Computed values

Q: What does TPSS give for CdNbPt₂ (P4/mmm) (lattice parameters set to MgNbPt₂ values) (remark: doubtful)?
A: The Fermi velocity averaged over the Fermi surface is 5.958 10⁵ m/s.

Task: estimate the TM result for L12 UAl₃ (uniaxially strained by +2.25% along [001], zero transverse strain) (remark: not the ground state; doubtful).
Answer: Fermi velocity averaged over the Fermi surface 2.563 10⁵ m/s

Task: estimate the GGA-PBEsol result for GdGa₂Sb (P4/mmm) (remark: doubtful).
Answer: Fermi velocity averaged over the Fermi surface 5.655 10⁵ m/s

Q: What does HSE give for Sr₂CoGe (R3m) (ε_[0001] = -1%, uniaxial) (remark: doubtful)?
A: The Fermi velocity averaged over the Fermi surface is 3.772 10⁵ m/s.